Relaxed structures from a DFT study of Mg substituting for Al at the Σ5 (310)[001] symmetric tilt grain boundary in L12 Al3Sc

They can include metastable forms and reference structures, such as a clean host or a free molecule. Learned potentials proposed many of the starting structures, and made any amorphous part.

A slab (Al131MgSc44), relaxed in r2SCAN with the first 24 atoms held:
176
Lattice="8.1732 0 0 4.0866 12.923 0 0 0 42.1" pbc="T T F"
Al 3.065 2.261 19.645
Al 7.152 2.261 19.645
Al 3.065 8.894 19.55
Al 7.152 8.894 19.55
Sc 5.108 10.706 20.662
Sc 9.195 10.706 20.662
Al 7.152 12.741 20.888
Al 11.238 12.741 20.888
Sc 5.108 3.992 20.997
Sc 9.195 3.992 20.997
Al 3.065 6.126 21.046
Al 7.152 6.126 21.046
Al 3.065 8.679 22.084
Al 7.152 8.679 22.084
Al 3.065 2.187 22.296
Al 7.152 2.187 22.296
Al 5.108 6.667 22.637
Al 9.195 6.667 22.637
Al 1.022 0.276 22.675
Al 5.108 0.276 22.675
Al 3.065 4.716 23.289
Al 7.152 4.716 23.289
Sc 7.152 11.261 23.374
Sc 11.238 11.261 23.374
Al 5.097 6.73 6.495
Al 9.205 6.73 6.497
Sc 7.151 8.882 6.638
Sc 3.065 8.942 6.651
Al 5.079 4.298 7.487
Al 9.219 4.297 7.486
Al 5.154 10.709 7.615
Al 9.152 10.71 7.611
Mg 11.24 12.533 7.705
Al 7.152 12.491 8.053
Al 3.067 6.316 8.184
Al 7.152 6.303 8.17
Sc 1.093 1.69 8.656
Sc 5.041 1.689 8.657
Al 5.114 8.212 8.784
Al 9.184 8.213 8.784
Al 7.15 3.628 9.267
Al 3.064 3.672 9.329
Al 7.153 10.018 9.421
Al 11.24 10.03 9.383
Al 5.114 11.997 10.025
Al 9.19 11.996 10.026
Sc 5.116 5.598 10.146
Sc 9.189 5.597 10.146
Al 3.066 1.015 10.638
Al 7.152 1.009 10.56
Al 3.067 7.522 10.739
Al 7.153 7.512 10.755
Al 1.017 2.971 11.307
Al 5.118 2.97 11.308
Sc 5.105 9.422 11.455
Sc 9.201 9.421 11.455
Al 3.066 4.887 12.02
Al 7.153 4.886 12.021
Al 7.152 11.379 11.976
Al 11.239 11.382 11.972
Sc 1.016 0.381 12.597
Sc 5.116 0.381 12.597
Al 5.107 6.842 12.708
Al 9.199 6.842 12.708
Al 3.067 2.323 13.262
Al 7.153 2.324 13.258
Al 3.065 8.79 13.36
Al 7.151 8.794 13.357
Sc 5.111 4.256 13.971
Sc 9.195 4.256 13.971
Al 5.109 10.738 13.969
Al 9.198 10.738 13.969
Al 3.066 6.2 14.625
Al 7.153 6.199 14.625
Al 7.153 12.669 14.567
Al 11.24 12.671 14.57
Al 1.023 1.679 15.21
Al 5.109 1.679 15.21
Sc 5.109 8.148 15.29
Sc 9.196 8.148 15.29
Al 3.066 3.629 15.899
Al 7.153 3.628 15.899
Al 7.153 10.091 15.926
Al 11.24 10.09 15.927
Sc 5.109 12.04 16.527
Sc 9.197 12.04 16.527
Al 5.11 5.566 16.609
Al 9.194 5.566 16.608
Al 3.065 1.031 17.15
Al 7.152 1.031 17.149
Al 3.065 7.461 17.228
Al 7.152 7.462 17.227
Sc 1.022 2.965 17.765
Sc 5.109 2.965 17.765
Al 5.109 9.495 17.877
Al 9.196 9.495 17.877
Al 7.153 11.413 18.506
Al 11.24 11.413 18.507
Al 3.066 4.865 18.622
Al 7.153 4.865 18.622
Al 1.022 0.452 19.176
Al 5.109 0.452 19.176
Sc 5.109 6.91 19.226
Sc 9.195 6.91 19.226
Al 1.021 2.923 23.929
Al 5.107 2.923 23.929
Al 5.109 9.308 23.863
Al 9.196 9.308 23.864
Sc 3.065 7.354 24.644
Sc 7.151 7.354 24.644
Al 3.064 0.916 24.686
Al 7.151 0.916 24.686
Al 5.108 5.429 25.287
Al 9.194 5.429 25.287
Al 5.109 11.904 25.281
Al 9.196 11.904 25.281
Al 7.152 9.946 25.919
Al 11.239 9.946 25.919
Sc 3.063 3.516 25.958
Sc 7.15 3.516 25.958
Al 1.02 1.565 26.587
Al 5.107 1.565 26.587
Al 5.108 8.012 26.575
Al 9.195 8.012 26.575
Al 3.063 6.079 27.248
Al 7.15 6.079 27.248
Sc 7.152 12.541 27.221
Sc 11.238 12.541 27.221
Al 5.107 4.146 27.903
Al 9.193 4.146 27.903
Al 5.108 10.597 27.869
Al 9.194 10.597 27.869
Al 3.064 2.208 28.544
Al 7.15 2.208 28.544
Sc 3.065 8.655 28.533
Sc 7.151 8.655 28.533
Al 1.022 0.277 29.169
Al 5.109 0.277 29.169
Al 5.108 6.727 29.18
Al 9.194 6.727 29.18
Al 7.152 11.25 29.813
Al 11.238 11.25 29.813
Sc 3.064 4.791 29.866
Sc 7.151 4.791 29.866
Al 1.022 2.85 30.498
Al 5.109 2.85 30.499
Al 5.108 9.301 30.47
Al 9.194 9.301 30.47
Sc 3.065 0.907 31.114
Sc 7.151 0.907 31.114
Al 3.064 7.376 31.181
Al 7.151 7.376 31.181
Al 5.109 11.906 31.743
Al 9.195 11.906 31.744
Al 5.108 5.422 31.834
Al 9.195 5.422 31.834
Sc 7.152 9.973 32.37
Sc 11.239 9.973 32.37
Al 3.064 3.471 32.478
Al 7.151 3.471 32.478
Al 1.022 1.52 33.117
Al 5.108 1.52 33.117
Al 5.107 8.034 33.09
Al 9.193 8.034 33.09
Sc 3.064 6.075 33.778
Sc 7.151 6.075 33.778
Al 7.151 12.476 33.857
Al 11.238 12.476 33.857
Al 5.108 4.102 34.296
Al 9.194 4.102 34.296
Al 5.11 10.725 34.255
Al 9.197 10.725 34.255
Sc 3.064 2.188 35.084
Sc 7.151 2.188 35.084
Al 1.02 0.213 35.593
Al 5.106 0.213 35.593

A slab (Al131MgSc44), relaxed in r2SCAN with the first 24 atoms held:
176
Lattice="8.1732 0 0 4.0866 12.923 0 0 0 42.1" pbc="T T F"
Al 3.065 2.261 19.645
Al 7.152 2.261 19.645
Al 3.065 8.894 19.55
Al 7.152 8.894 19.55
Sc 5.108 10.706 20.662
Sc 9.195 10.706 20.662
Al 7.152 12.741 20.888
Al 11.238 12.741 20.888
Sc 5.108 3.992 20.997
Sc 9.195 3.992 20.997
Al 3.065 6.126 21.046
Al 7.152 6.126 21.046
Al 3.065 8.679 22.084
Al 7.152 8.679 22.084
Al 3.065 2.187 22.296
Al 7.152 2.187 22.296
Al 5.108 6.667 22.637
Al 9.195 6.667 22.637
Al 1.022 0.276 22.675
Al 5.108 0.276 22.675
Al 3.065 4.716 23.289
Al 7.152 4.716 23.289
Sc 7.152 11.261 23.374
Sc 11.238 11.261 23.374
Al 5.124 6.704 6.495
Al 9.179 6.703 6.496
Sc 3.066 8.845 6.659
Sc 7.15 8.93 6.673
Al 5.106 4.258 7.492
Al 9.195 4.257 7.49
Al 5.05 10.737 7.689
Al 9.253 10.736 7.687
Al 7.152 12.437 8.056
Al 3.067 6.268 8.164
Al 7.152 6.285 8.181
Sc 1.097 1.649 8.671
Sc 5.036 1.647 8.671
Al 5.121 8.19 8.777
Al 9.178 8.19 8.777
Al 7.15 3.588 9.284
Al 3.064 3.651 9.314
Al 7.152 10.012 9.419
Al 11.24 10.03 9.374
Sc 5.115 5.581 10.144
Sc 9.19 5.581 10.143
Al 5.118 12.013 10.053
Al 9.184 12.013 10.055
Al 7.151 1.013 10.583
Al 3.066 1.012 10.654
Al 3.066 7.512 10.723
Al 7.152 7.506 10.743
Al 1.015 2.966 11.316
Al 5.118 2.965 11.317
Sc 5.096 9.428 11.435
Sc 9.209 9.427 11.434
Al 3.067 4.883 12.02
Al 7.153 4.88 12.019
Al 7.153 11.376 11.975
Al 11.239 11.383 11.994
Sc 1.02 0.382 12.614
Sc 5.111 0.381 12.615
Al 5.104 6.843 12.701
Al 9.202 6.843 12.701
Al 3.066 2.322 13.272
Al 7.153 2.324 13.254
Al 7.151 8.793 13.347
Al 3.065 8.788 13.351
Sc 5.11 4.257 13.971
Sc 9.195 4.257 13.971
Al 5.11 10.732 13.967
Al 9.196 10.732 13.967
Al 3.066 6.201 14.623
Al 7.153 6.2 14.62
Al 7.153 12.665 14.572
Al 11.239 12.671 14.576
Al 1.022 1.68 15.215
Al 5.11 1.68 15.214
Sc 5.108 8.147 15.288
Sc 9.197 8.147 15.288
Al 3.065 3.632 15.902
Al 7.152 3.629 15.899
Al 7.152 10.087 15.924
Al 11.239 10.088 15.925
Sc 5.109 12.039 16.526
Sc 9.196 12.039 16.526
Al 5.109 5.568 16.607
Al 9.195 5.567 16.608
Al 3.065 1.03 17.152
Al 7.151 1.031 17.152
Al 3.065 7.462 17.226
Al 7.152 7.463 17.225
Sc 1.022 2.966 17.765
Sc 5.109 2.967 17.766
Al 5.109 9.495 17.876
Al 9.195 9.495 17.876
Al 7.153 11.412 18.506
Al 11.239 11.412 18.507
Al 3.065 4.866 18.621
Al 7.152 4.867 18.62
Al 1.022 0.452 19.176
Al 5.109 0.452 19.176
Sc 5.108 6.91 19.225
Sc 9.195 6.911 19.225
Al 1.02 2.921 23.929
Al 5.107 2.922 23.928
Al 5.109 9.309 23.862
Al 9.196 9.309 23.863
Sc 3.065 7.356 24.643
Sc 7.151 7.356 24.642
Al 3.065 0.916 24.686
Al 7.151 0.917 24.684
Al 5.108 5.432 25.285
Al 9.194 5.431 25.285
Al 5.109 11.905 25.281
Al 9.195 11.905 25.281
Al 7.152 9.948 25.918
Al 11.239 9.948 25.919
Sc 3.063 3.517 25.96
Sc 7.15 3.516 25.962
Al 1.022 1.565 26.587
Al 5.106 1.565 26.587
Al 5.108 8.015 26.574
Al 9.195 8.014 26.574
Al 3.063 6.084 27.244
Al 7.151 6.085 27.244
Sc 7.152 12.541 27.222
Sc 11.238 12.544 27.218
Al 5.105 4.149 27.901
Al 9.195 4.149 27.901
Al 5.107 10.599 27.873
Al 9.196 10.599 27.872
Al 3.063 2.206 28.548
Al 7.15 2.211 28.541
Sc 3.065 8.656 28.531
Sc 7.152 8.661 28.532
Al 1.026 0.271 29.173
Al 5.104 0.271 29.173
Al 5.109 6.731 29.178
Al 9.193 6.731 29.177
Al 7.152 11.248 29.821
Al 11.238 11.245 29.816
Sc 3.064 4.798 29.861
Sc 7.151 4.798 29.852
Al 1.024 2.854 30.493
Al 5.106 2.854 30.494
Al 5.105 9.304 30.478
Al 9.198 9.304 30.478
Sc 3.064 0.898 31.14
Sc 7.151 0.922 31.091
Al 3.064 7.379 31.18
Al 7.151 7.378 31.174
Al 5.112 5.42 31.827
Al 9.191 5.42 31.827
Al 5.101 11.9 31.759
Al 9.203 11.9 31.76
Sc 7.152 9.964 32.381
Sc 11.239 9.962 32.396
Al 3.065 3.48 32.459
Al 7.15 3.483 32.463
Al 1.014 1.53 33.093
Al 5.116 1.531 33.093
Al 5.112 8.023 33.087
Al 9.187 8.023 33.088
Al 11.238 12.549 33.67
Sc 3.064 6.063 33.769
Sc 7.152 6.077 33.772
Al 7.152 12.455 33.843
Al 5.12 4.09 34.295
Al 9.182 4.09 34.295
Al 5.114 10.682 34.335
Al 9.192 10.682 34.336
Sc 3.064 2.202 35.049
Sc 7.151 2.139 35.075
Al 1.073 0.191 35.603
Al 5.053 0.191 35.605
Mg 11.237 11.363 36.231

A slab (Al131MgSc44), relaxed in r2SCAN with the first 24 atoms held:
176
Lattice="8.1732 0 0 4.0866 12.923 0 0 0 42.1" pbc="T T F"
Al 3.065 2.261 19.645
Al 7.152 2.261 19.645
Al 3.065 8.894 19.55
Al 7.152 8.894 19.55
Sc 5.108 10.706 20.662
Sc 9.195 10.706 20.662
Al 7.152 12.741 20.888
Al 11.238 12.741 20.888
Sc 5.108 3.992 20.997
Sc 9.195 3.992 20.997
Al 3.065 6.126 21.046
Al 7.152 6.126 21.046
Al 3.065 8.679 22.084
Al 7.152 8.679 22.084
Al 3.065 2.187 22.296
Al 7.152 2.187 22.296
Al 5.108 6.667 22.637
Al 9.195 6.667 22.637
Al 1.022 0.276 22.675
Al 5.108 0.276 22.675
Al 3.065 4.716 23.289
Al 7.152 4.716 23.289
Sc 7.152 11.261 23.374
Sc 11.238 11.261 23.374
Mg 9.195 6.704 6.084
Al 5.108 6.763 6.501
Sc 3.136 9.029 6.633
Sc 7.082 9.028 6.633
Al 5.108 4.311 7.484
Al 9.194 4.299 7.515
Al 9.197 10.773 7.596
Al 5.11 10.872 7.582
Al 3.023 6.325 8.137
Al 7.197 6.324 8.136
Al 7.177 12.478 8.051
Al 11.216 12.478 8.05
Sc 1.023 1.617 8.621
Sc 5.11 1.652 8.618
Al 9.192 8.203 8.687
Al 5.106 8.261 8.767
Al 3.062 3.643 9.282
Al 7.152 3.643 9.283
Al 7.157 10.037 9.41
Al 11.237 10.037 9.411
Sc 5.109 5.616 10.121
Sc 9.196 5.612 10.141
Al 5.109 11.986 10.063
Al 9.195 11.994 10.056
Al 3.068 1.017 10.611
Al 7.15 1.017 10.612
Al 3.063 7.518 10.73
Al 7.157 7.519 10.729
Al 1.024 2.968 11.292
Al 5.111 2.974 11.289
Sc 9.196 9.418 11.449
Sc 5.109 9.419 11.462
Al 3.07 4.889 12.004
Al 7.149 4.889 12.005
Al 7.155 11.376 11.991
Al 11.237 11.376 11.991
Sc 1.023 0.385 12.603
Sc 5.11 0.386 12.603
Al 5.11 6.84 12.7
Al 9.197 6.843 12.703
Al 3.066 2.327 13.258
Al 7.152 2.327 13.257
Al 3.064 8.786 13.356
Al 7.153 8.786 13.356
Sc 5.11 4.257 13.964
Sc 9.196 4.257 13.963
Al 5.11 10.737 13.972
Al 9.197 10.737 13.968
Al 3.067 6.199 14.62
Al 7.153 6.198 14.62
Al 7.153 12.671 14.572
Al 11.239 12.671 14.572
Al 1.022 1.683 15.211
Al 5.109 1.682 15.21
Sc 5.11 8.145 15.287
Sc 9.196 8.146 15.287
Al 3.066 3.63 15.897
Al 7.153 3.63 15.897
Al 7.153 10.089 15.926
Al 11.239 10.089 15.925
Sc 5.109 12.041 16.529
Sc 9.196 12.041 16.529
Al 5.109 5.566 16.606
Al 9.196 5.566 16.607
Al 3.065 1.032 17.15
Al 7.152 1.032 17.15
Al 3.066 7.46 17.226
Al 7.152 7.46 17.226
Sc 1.022 2.966 17.765
Sc 5.109 2.966 17.764
Al 5.109 9.494 17.876
Al 9.196 9.494 17.876
Al 7.153 11.413 18.506
Al 11.239 11.413 18.506
Al 3.066 4.865 18.621
Al 7.153 4.865 18.621
Al 1.022 0.453 19.176
Al 5.109 0.453 19.176
Sc 5.109 6.909 19.226
Sc 9.195 6.909 19.226
Al 1.021 2.923 23.93
Al 5.107 2.923 23.93
Al 5.109 9.308 23.864
Al 9.196 9.308 23.864
Sc 3.065 7.354 24.644
Sc 7.152 7.354 24.644
Al 3.064 0.916 24.686
Al 7.151 0.916 24.686
Al 5.108 5.43 25.287
Al 9.194 5.43 25.287
Al 5.109 11.904 25.281
Al 9.196 11.904 25.281
Al 7.152 9.946 25.919
Al 11.239 9.946 25.919
Sc 3.063 3.516 25.959
Sc 7.15 3.516 25.959
Al 1.021 1.565 26.587
Al 5.107 1.565 26.587
Al 5.108 8.013 26.576
Al 9.195 8.013 26.576
Al 3.064 6.08 27.248
Al 7.15 6.08 27.248
Sc 7.152 12.542 27.222
Sc 11.239 12.542 27.222
Al 5.107 4.147 27.904
Al 9.194 4.147 27.904
Al 5.108 10.598 27.87
Al 9.194 10.598 27.87
Al 3.064 2.209 28.545
Al 7.15 2.209 28.545
Sc 3.065 8.656 28.533
Sc 7.151 8.656 28.533
Al 1.022 0.278 29.17
Al 5.109 0.278 29.17
Al 5.108 6.728 29.181
Al 9.194 6.728 29.181
Al 7.152 11.251 29.813
Al 11.239 11.251 29.813
Sc 3.064 4.792 29.867
Sc 7.151 4.792 29.867
Al 1.022 2.851 30.5
Al 5.109 2.851 30.5
Al 5.108 9.302 30.471
Al 9.195 9.302 30.471
Sc 3.065 0.909 31.115
Sc 7.152 0.909 31.115
Al 3.065 7.378 31.182
Al 7.151 7.378 31.182
Al 5.109 11.908 31.744
Al 9.195 11.908 31.744
Al 5.108 5.423 31.835
Al 9.195 5.423 31.835
Sc 7.152 9.975 32.37
Sc 11.239 9.975 32.37
Al 3.064 3.473 32.479
Al 7.151 3.473 32.479
Al 1.022 1.522 33.118
Al 5.108 1.522 33.118
Al 5.107 8.036 33.091
Al 9.194 8.036 33.091
Sc 3.064 6.077 33.78
Sc 7.151 6.077 33.78
Al 7.152 12.478 33.858
Al 11.238 12.478 33.858
Al 5.108 4.104 34.298
Al 9.195 4.104 34.298
Al 5.11 10.727 34.256
Al 9.197 10.727 34.256
Sc 3.064 2.19 35.086
Sc 7.151 2.19 35.086
Al 1.02 0.214 35.594
Al 5.106 0.214 35.594

A slab (Al131MgSc44), relaxed in r2SCAN with the first 24 atoms held:
176
Lattice="8.1732 0 0 4.0866 12.923 0 0 0 42.1" pbc="T T F"
Al 3.065 2.261 19.645
Al 7.152 2.261 19.645
Al 3.065 8.894 19.55
Al 7.152 8.894 19.55
Sc 5.108 10.706 20.662
Sc 9.195 10.706 20.662
Al 7.152 12.741 20.888
Al 11.238 12.741 20.888
Sc 5.108 3.992 20.997
Sc 9.195 3.992 20.997
Al 3.065 6.126 21.046
Al 7.152 6.126 21.046
Al 3.065 8.679 22.084
Al 7.152 8.679 22.084
Al 3.065 2.187 22.296
Al 7.152 2.187 22.296
Al 5.108 6.667 22.637
Al 9.195 6.667 22.637
Al 1.022 0.276 22.675
Al 5.108 0.276 22.675
Al 3.065 4.716 23.289
Al 7.152 4.716 23.289
Sc 7.152 11.261 23.374
Sc 11.238 11.261 23.374
Al 5.108 6.749 6.498
Al 9.195 6.749 6.497
Sc 3.065 8.951 6.651
Sc 7.151 8.951 6.651
Al 5.105 4.3 7.479
Al 9.191 4.3 7.479
Al 5.11 10.806 7.565
Al 9.197 10.805 7.565
Al 7.153 12.477 8.05
Al 11.239 12.477 8.05
Al 3.066 6.315 8.172
Al 7.153 6.315 8.172
Sc 1.024 1.637 8.61
Sc 5.111 1.638 8.61
Al 5.105 8.256 8.778
Al 9.192 8.256 8.777
Al 3.063 3.639 9.28
Al 7.15 3.639 9.28
Al 7.153 10.036 9.415
Al 11.24 10.036 9.415
Al 5.109 11.98 10.05
Al 9.196 11.98 10.05
Sc 5.109 5.611 10.137
Sc 9.195 5.611 10.137
Al 3.066 1.011 10.602
Al 7.152 1.011 10.602
Al 3.067 7.519 10.754
Al 7.153 7.519 10.755
Al 1.024 2.968 11.287
Al 5.111 2.968 11.287
Sc 5.109 9.419 11.47
Sc 9.196 9.419 11.47
Al 3.066 4.885 12.01
Al 7.153 4.885 12.01
Al 7.153 11.374 11.994
Al 11.24 11.374 11.994
Sc 1.023 0.382 12.598
Sc 5.11 0.382 12.598
Al 5.11 6.837 12.709
Al 9.196 6.837 12.709
Al 3.066 2.324 13.256
Al 7.153 2.324 13.256
Al 3.065 8.786 13.366
Al 7.151 8.786 13.366
Sc 5.11 4.252 13.967
Sc 9.196 4.252 13.967
Al 5.11 10.738 13.976
Al 9.197 10.738 13.976
Al 3.067 6.196 14.624
Al 7.153 6.196 14.624
Al 7.153 12.67 14.572
Al 11.24 12.67 14.572
Al 1.022 1.68 15.21
Al 5.109 1.68 15.21
Sc 5.109 8.145 15.292
Sc 9.196 8.145 15.292
Al 3.066 3.627 15.898
Al 7.153 3.627 15.898
Al 7.153 10.089 15.93
Al 11.239 10.089 15.93
Sc 5.109 12.04 16.531
Sc 9.196 12.041 16.531
Al 5.109 5.564 16.608
Al 9.196 5.564 16.608
Al 3.065 1.031 17.15
Al 7.152 1.031 17.15
Al 3.065 7.459 17.229
Al 7.152 7.459 17.229
Sc 1.022 2.965 17.764
Sc 5.109 2.965 17.764
Al 5.109 9.494 17.878
Al 9.196 9.494 17.878
Al 7.153 11.412 18.508
Al 11.239 11.412 18.508
Al 3.066 4.864 18.622
Al 7.153 4.864 18.622
Al 1.022 0.452 19.177
Al 5.109 0.453 19.177
Sc 5.109 6.909 19.227
Sc 9.195 6.909 19.227
Al 1.021 2.92 23.93
Al 5.107 2.921 23.93
Al 5.109 9.308 23.862
Al 9.196 9.308 23.863
Sc 3.065 7.354 24.642
Sc 7.152 7.354 24.642
Al 3.065 0.915 24.687
Al 7.151 0.915 24.687
Al 5.108 5.429 25.282
Al 9.195 5.428 25.282
Al 5.109 11.905 25.28
Al 9.196 11.905 25.281
Al 7.151 9.948 25.917
Al 11.24 9.948 25.916
Sc 3.063 3.514 25.96
Sc 7.15 3.514 25.96
Al 1.021 1.563 26.587
Al 5.108 1.563 26.588
Al 5.109 8.016 26.569
Al 9.195 8.015 26.569
Al 3.064 6.08 27.242
Al 7.151 6.081 27.242
Sc 7.151 12.543 27.223
Sc 11.24 12.543 27.223
Al 5.107 4.145 27.902
Al 9.194 4.145 27.902
Al 5.108 10.598 27.865
Al 9.195 10.6 27.864
Al 3.062 2.206 28.55
Al 7.153 2.205 28.55
Sc 3.065 8.658 28.525
Sc 7.152 8.658 28.525
Al 1.022 0.277 29.174
Al 5.109 0.277 29.178
Al 5.108 6.728 29.169
Al 9.194 6.728 29.169
Al 7.154 11.252 29.811
Al 11.237 11.253 29.811
Sc 3.064 4.794 29.856
Sc 7.152 4.794 29.856
Al 5.109 2.847 30.494
Al 1.023 2.85 30.505
Al 5.108 9.299 30.456
Al 9.195 9.304 30.458
Sc 3.057 0.905 31.132
Sc 7.161 0.905 31.133
Al 3.064 7.376 31.165
Al 7.151 7.376 31.164
Al 5.109 11.895 31.745
Al 5.109 5.434 31.814
Al 9.195 5.422 31.822
Al 9.196 11.906 31.757
Sc 7.155 9.963 32.354
Sc 11.236 9.963 32.354
Al 3.06 3.482 32.461
Al 7.156 3.482 32.461
Al 5.109 1.525 33.096
Al 5.107 8.028 33.071
Al 9.194 8.03 33.07
Al 1.023 1.525 33.157
Sc 3.055 6.082 33.762
Sc 7.161 6.082 33.762
Al 7.165 12.458 33.859
Al 11.225 12.458 33.859
Al 5.109 4.136 34.248
Al 5.109 10.65 34.221
Al 9.197 10.706 34.247
Al 9.195 4.09 34.306
Sc 3.136 2.231 35.051
Sc 7.081 2.231 35.051
Al 5.108 0.198 35.592
Mg 1.02 0.115 35.867

A slab (Al131MgSc44), relaxed in r2SCAN with the first 24 atoms held:
176
Lattice="8.1732 0 0 4.0866 12.923 0 0 0 42.1" pbc="T T F"
Al 3.065 2.261 19.645
Al 7.152 2.261 19.645
Al 3.065 8.894 19.55
Al 7.152 8.894 19.55
Sc 5.108 10.706 20.662
Sc 9.195 10.706 20.662
Al 7.152 12.741 20.888
Al 11.238 12.741 20.888
Sc 5.108 3.992 20.997
Sc 9.195 3.992 20.997
Al 3.065 6.126 21.046
Al 7.152 6.126 21.046
Al 3.065 8.679 22.084
Al 7.152 8.679 22.084
Al 3.065 2.187 22.296
Al 7.152 2.187 22.296
Al 5.108 6.667 22.637
Al 9.195 6.667 22.637
Al 1.022 0.276 22.675
Al 5.108 0.276 22.675
Al 3.065 4.716 23.289
Al 7.152 4.716 23.289
Sc 7.152 11.261 23.374
Sc 11.238 11.261 23.374
Al 5.109 6.733 6.473
Al 9.194 6.735 6.474
Sc 3.064 8.921 6.582
Sc 7.15 8.942 6.609
Al 5.096 4.296 7.474
Al 9.201 4.297 7.475
Al 5.116 10.808 7.541
Al 9.189 10.809 7.54
Al 7.151 12.488 8.024
Al 11.239 12.52 7.966
Al 3.066 6.338 8.168
Al 7.152 6.309 8.156
Sc 1.015 1.642 8.591
Sc 5.118 1.642 8.592
Al 5.135 8.23 8.753
Al 9.16 8.231 8.752
Al 3.063 3.631 9.276
Al 7.149 3.636 9.282
Al 7.152 10.042 9.394
Mg 11.239 10.063 9.405
Al 5.138 11.999 10.038
Al 9.164 11.999 10.037
Sc 5.109 5.601 10.129
Sc 9.194 5.602 10.129
Al 3.065 1.018 10.592
Al 7.152 1.003 10.594
Al 3.066 7.508 10.748
Al 7.152 7.509 10.741
Al 1.018 2.966 11.283
Al 5.117 2.966 11.283
Sc 5.136 9.416 11.474
Sc 9.168 9.417 11.474
Al 3.065 4.879 12.003
Al 7.152 4.884 12.006
Al 7.152 11.385 11.998
Al 11.239 11.377 12.002
Sc 1.024 0.39 12.601
Sc 5.107 0.39 12.601
Al 5.11 6.835 12.703
Al 9.195 6.835 12.703
Al 3.065 2.326 13.252
Al 7.152 2.326 13.254
Al 3.064 8.79 13.355
Al 7.151 8.785 13.37
Sc 5.108 4.253 13.963
Sc 9.197 4.253 13.963
Al 5.107 10.741 13.974
Al 9.198 10.741 13.975
Al 3.066 6.197 14.62
Al 7.153 6.196 14.621
Al 7.153 12.673 14.572
Al 11.239 12.673 14.571
Al 1.024 1.683 15.209
Al 5.106 1.682 15.209
Sc 5.108 8.145 15.289
Sc 9.197 8.145 15.288
Al 3.065 3.629 15.897
Al 7.152 3.628 15.895
Al 7.152 10.089 15.93
Al 11.239 10.089 15.927
Sc 5.108 12.042 16.53
Sc 9.197 12.042 16.53
Al 5.109 5.565 16.606
Al 9.195 5.565 16.606
Al 7.152 1.033 17.149
Al 3.065 1.032 17.15
Al 3.065 7.459 17.226
Al 7.152 7.459 17.227
Sc 1.022 2.966 17.764
Sc 5.109 2.966 17.764
Al 5.109 9.494 17.876
Al 9.195 9.494 17.876
Al 7.153 11.413 18.507
Al 11.239 11.412 18.507
Al 3.066 4.866 18.62
Al 7.152 4.866 18.621
Al 1.022 0.453 19.177
Al 5.109 0.453 19.177
Sc 5.109 6.909 19.226
Sc 9.195 6.909 19.226
Al 1.021 2.923 23.93
Al 5.107 2.923 23.929
Al 5.109 9.308 23.864
Al 9.196 9.308 23.864
Sc 3.065 7.354 24.644
Sc 7.151 7.354 24.644
Al 3.064 0.916 24.686
Al 7.151 0.916 24.686
Al 5.108 5.43 25.287
Al 9.194 5.43 25.287
Al 5.109 11.904 25.281
Al 9.196 11.904 25.281
Al 7.152 9.946 25.919
Al 11.239 9.946 25.919
Sc 3.063 3.516 25.959
Sc 7.15 3.516 25.959
Al 1.02 1.565 26.587
Al 5.107 1.565 26.587
Al 5.108 8.013 26.576
Al 9.195 8.013 26.576
Al 3.064 6.08 27.248
Al 7.15 6.08 27.248
Sc 7.152 12.542 27.222
Sc 11.238 12.542 27.222
Al 5.107 4.146 27.904
Al 9.193 4.146 27.904
Al 5.108 10.598 27.87
Al 9.194 10.598 27.87
Al 3.064 2.208 28.545
Al 7.15 2.208 28.545
Sc 3.065 8.655 28.533
Sc 7.151 8.655 28.533
Al 1.022 0.277 29.17
Al 5.109 0.277 29.17
Al 5.108 6.728 29.181
Al 9.194 6.728 29.181
Al 7.152 11.251 29.813
Al 11.239 11.251 29.813
Sc 3.064 4.792 29.867
Sc 7.151 4.792 29.867
Al 1.022 2.85 30.499
Al 5.109 2.85 30.499
Al 5.108 9.302 30.471
Al 9.194 9.302 30.471
Sc 3.065 0.908 31.115
Sc 7.152 0.908 31.115
Al 3.064 7.377 31.182
Al 7.151 7.377 31.182
Al 5.109 11.907 31.744
Al 9.195 11.907 31.744
Al 5.108 5.423 31.835
Al 9.195 5.423 31.835
Sc 7.152 9.974 32.37
Sc 11.239 9.974 32.37
Al 3.064 3.472 32.479
Al 7.151 3.472 32.479
Al 1.022 1.521 33.118
Al 5.108 1.521 33.118
Al 5.107 8.035 33.091
Al 9.194 8.035 33.091
Sc 3.064 6.076 33.78
Sc 7.151 6.076 33.78
Al 7.152 12.477 33.858
Al 11.238 12.477 33.858
Al 5.108 4.103 34.297
Al 9.194 4.103 34.297
Al 5.11 10.726 34.256
Al 9.197 10.726 34.256
Sc 3.064 2.189 35.085
Sc 7.151 2.189 35.085
Al 1.02 0.213 35.594
Al 5.106 0.214 35.594
